First-principles data

| crystal | space group | system | experiment | functional | remark | electron band mass [m_0] |
|---|---|---|---|---|---|---|
| Sc4HfZrO10 | Amm2 | - | - | DFT-r2SCAN | doubtful | 2.30 |
| HgZnS2 | R3m, #160 | - | - | DFT-r2SCAN | - | 0.10 |
| CrOCl (chromium(III) oxychloride) | Pmmn, #59 | - | - | DFT-PBE | - | 1.37 |
| In3Al2GaP3As3 | Cm, #8 | - | - | DFT-PBEsol | - | 0.07 |
| NaAg3I4 | P-43m, #215 | - | - | DFT-PBE | - | 0.23 |
| WMoSe4 | C2/m, #12 | - | - | vdW-DF-C09 | doubtful | 0.61 |
| SnSi3Ge2N8 | Pm, #6 | - | - | DFT-r2SCAN | - | 0.37 |
| SnGe4Te5 | Cm, #8 | - | - | DFT-PBE | doubtful | 0.26 |
| BaSO3 (barium sulfite) | Pnma, #62 | - | - | optB88-vdW | - | 1.03 |
| As2Se3 (arsenic selenide) | P2_1/c, #14 | two-dimensional (2D) nanosheet, number of layers: 2 | - | PBE+D3(BJ) | - | 1.07 |
| CsRbNi2Cl6 | P-6m2, #187 | - | - | DFT-PBE | doubtful | 3.53 |
| Sn3Ge5S4Se4 | Pm, #6 | two-dimensional (2D) nanosheet, number of layers: 2 | - | rev-vdW-DF2 | - | 0.26 |
| Sb8Te3S9 | - | sheet | - | PBE+D3 | - | 0.20 |
| Si3H | P-3m1, #164 | two-dimensional (2D) nanosheet, layer number N = 1 | - | WC | - | 0.21 |
| InBr (indium(I) bromide) | Cmcm, #63 | two-dimensional (2D) nanosheet, number of layers: 3 | - | rev-vdW-DF2 | - | 0.23 |
| Li4TaNb3O12 | R3, #146 | - | - | DFT-PBE | doubtful | 1.28 |
| Cd2HF3 | Pn-3m, #224 | - | - | DFT-PBEsol | - | 0.84 |
| orthorhombic GeS | Pnma | - | - | DFT-PBE | - | 0.26 |
| Sn3Se4S2 | P-1, #2 | two-dimensional (2D) nanosheet, number of layers: 2 | - | r²SCAN+D3(BJ) | doubtful | 0.34 |
| Ti4Co4SbAs3 | P-43m | - | - | DFT-PBEsol | - | 3.02 |
| Na4SiGeSO5 | Cm, #8 | - | - | DFT-r2SCAN | - | 0.45 |
| AlCl3 (aluminium chloride) | C2/m, #12 | two-dimensional (2D) nanosheet, number of layers: 4 | - | r²SCAN+D4 | - | 1.10 |
| rock-salt cadmium sulphide | - | - | CdS (P63mc): electron mass = 0.21 m_e (average weighted mass) | DFT-r2SCAN | - | 0.23 |
| Ga2AlP2As | Cm, #8 | - | - | DFT (LDA) | doubtful | 0.37 |
| Sn2PtS2Se4 | Cm, #8 | - | - | PBE+D3(BJ) | doubtful: the gap is so narrow that the bands may be inverted | 0.34 |
| Sc2GaAlN4 | Pm, #6 | - | - | DFT-PBE | - | 0.53 |
| TiCl4 (titanium(IV) chloride) | P2/c, #13 | - | - | PBE+D3(BJ) | doubtful | 3.78 |
| AlInGa2O6 | R3, #146 | - | - | DFT-PBE | - | 0.23 |
| SnSSe | Cm, #8 | two-dimensional (2D) nanosheet, number of layers: 2 | - | DFT (LDA) | doubtful | 0.34 |
| In2Sc3GaN6 | Cm, #8 | - | - | DFT (LDA) | - | 0.33 |
| HfPt2Se6 | C2/m | - | - | GLLB-SC | doubtful: the gap is so narrow that the bands may be inverted | 0.32 |
| Ga6TeSe5 | Cm, #8 | - | - | PBE+D3(BJ) | - | 0.10 |